DFT results

Crystal; Space group; Case; Functional; Result
monoclinic nickel(II) metavanadate; C2/m; -; rev-vdW-DF2; mean interlayer d-spacing 6.924 Å
Hg2STe; R3m; (11-20) surface, 6.6 Å film; PBE; theoretical VBM–CBM gap 0.79 eV